Computed values

| compound | system | theory | remark | work function after adsorption [eV] |
|---|---|---|---|---|
| adsorbate-free Cu(111) | intact adsorbed IF5, surface coverage 1.14 nm⁻² | r2SCAN on r2SCAN+rVV10 geometries | partly dissociated, with a bond stretched by over 18% | 5.23 |
| bare Ru(0001) | intact adsorbed NEt3, coverage 0.99 per nm² | r2SCAN on r2SCAN+rVV10 geometries | - | 3.44 |
| bare Mo(110) | reacted H2Se (split into Se (on Mo) and 2 × H (on Mo)), coverage 0.89 per nm² | r2SCAN on r2SCAN+rVV10 geometries | other products may be lower | 4.66 |
| 0.25 ML O(fcc)/Ir(111)-(2×2) | adsorbed atomic S, surface coverage 0.98 nm⁻² | r2SCAN on r2SCAN+rVV10 geometries | - | 5.60 |
| pristine RuAl(110) | reacted CF (split into C (on Al and Ru) and F (on Al and Ru)), surface coverage 1.00 nm⁻² | r2SCAN on r2SCAN+rVV10 geometries | other products may be lower | 5.08 |
| adsorbate-free Rh(111) | intact adsorbed AlMeCl2, surface coverage 1.01 nm⁻² | r2SCAN on r2SCAN+rVV10 geometries | - | 5.36 |
| adsorbate-free W(110) | adsorbed product of the step MoF6 → MoF5* + F*, surface coverage 0.88 nm⁻² | r2SCAN on r2SCAN+rVV10 geometries | the product may have lower forms | 5.88 |
| bare C54-phase TiSi$_{2}$(001) | intact adsorbed OH, surface coverage 0.64 nm⁻² | r2SCAN on r2SCAN+rVV10 geometries | the thin slab distorts; the surface is metastable, as it has a lower form | 3.72 |